According to rev-vdW-DF2, Ti(CH₃)Cl₃* + H* → TiCl₃* + CH₄* on the Si-terminated C49-TiSi₂(021) surface (lattice parameters a < c < b) (remark: DFT didn't follow the whole path) has a length of the breaking Ti-C bond in the transition state of 2.21 angstrom, a TS C···H distance (bond formation) of 1.55 angstrom, a magnitude of the TS imaginary frequency with the slab atoms held fixed of 926 cm^-1, a net charge on the adsorbate at the saddle point (Bader partitioning) of -0.82 e and a ZPE correction to the forward barrier of 0.00 eV.